{"formula": "Fe3Pt2Ni3", "sg": "Pmmm", "case": "+4.5% shear strain between [100] and [010]", "xc": "PBE", "mean nearest-neighbor separation [angstrom]": 2.558, "shortest center-to-vertex distance in the Fe coordination polyhedron [angstrom]": 2.558, "distance from Fe to its farthest first-shell neighbor [angstrom]": 2.676}
{"formula": "monoclinic Mg6Se8SnZn", "sg": "C2/m", "case": "(001)-plane biaxial strain: -3%, cell clamped out of plane", "xc": "PBE", "mean nearest-neighbor separation [angstrom]": 2.698, "shortest center-to-vertex distance in the Se coordination polyhedron [angstrom]": 2.661, "distance from Se to its farthest first-shell neighbor [angstrom]": 2.867}
{"formula": "orthorhombic CoSiV", "sg": "Pnma", "case": "(001)-plane biaxial strain: +3%, cell clamped out of plane", "xc": "PBEsol", "mean nearest-neighbor separation [angstrom]": 2.350, "shortest center-to-vertex distance in the Co coordination polyhedron [angstrom]": 2.260, "distance from Co to its farthest first-shell neighbor [angstrom]": 2.298}
{"formula": "monoclinic O4TiZr", "sg": "Pc", "case": "+1.8% [001]/[010] shear strain", "xc": "PBEsol", "mean nearest-neighbor separation [angstrom]": 1.911, "shortest center-to-vertex distance in the Ti coordination polyhedron [angstrom]": 1.832, "distance from Ti to its farthest first-shell neighbor [angstrom]": 2.090}
{"formula": "Ba2TiZrO6", "sg": "P4/mmm", "case": "on the lattice of Pb2TiZrO6", "xc": "PBE", "mean nearest-neighbor separation [angstrom]": 2.175, "avg. NN distance at the Ba site (12 neighbors) [angstrom]": 2.884}
{"formula": "rhombohedral Ga10MoNb", "sg": "R-3", "case": "using the NbMoAl10 cell parameters", "xc": "PBEsol", "mean nearest-neighbor separation [angstrom]": 2.694, "avg. NN distance at the Ga site (12 neighbors) [angstrom]": 2.811}
{"formula": "ZrHf5C6", "sg": "C2/m", "case": "on the lattice of ZrTa5C6", "xc": "r2SCAN", "mean nearest-neighbor separation [angstrom]": 2.244, "avg. NN distance at the Hf site (6 neighbors) [angstrom]": 2.250}
{"formula": "tetragonal Ge2Si2VW", "sg": "P4/mmm", "case": "(001)-plane biaxial strain: +2%, cell clamped out of plane", "xc": "r2SCAN", "mean nearest-neighbor separation [angstrom]": 2.574, "shortest center-to-vertex distance in the Ge coordination polyhedron [angstrom]": 2.606, "distance from Ge to its farthest first-shell neighbor [angstrom]": 2.749}
{"formula": "orthorhombic TiW", "sg": "Cmmm", "case": "+1.2% [010]/[100] shear strain", "xc": "PBEsol", "mean nearest-neighbor separation [angstrom]": 2.712, "shortest center-to-vertex distance in the W coordination polyhedron [angstrom]": 2.712, "distance from W to its farthest first-shell neighbor [angstrom]": 2.762}
{"formula": "hexagonal O3ScY", "sg": "P6_3/mmc", "case": "using the YTiO3 cell parameters", "xc": "PBE", "mean nearest-neighbor separation [angstrom]": 2.075, "avg. NN distance at the Sc site (5 neighbors) [angstrom]": 2.028}
{"formula": "TiWN", "sg": "Cm", "case": "-2.25% biaxial strain in the (001) plane, other dimensions held", "xc": "r2SCAN", "mean nearest-neighbor separation [angstrom]": 2.044, "shortest center-to-vertex distance in the Ti coordination polyhedron [angstrom]": 2.015, "distance from Ti to its farthest first-shell neighbor [angstrom]": 2.062}
{"formula": "rhombohedral SeTeZr", "sg": "R3m", "case": "using the MoSeTe cell parameters", "xc": "PBE+D3(BJ)", "mean nearest-neighbor separation [angstrom]": 2.705, "avg. NN distance at the Zr site (6 neighbors) [angstrom]": 2.754}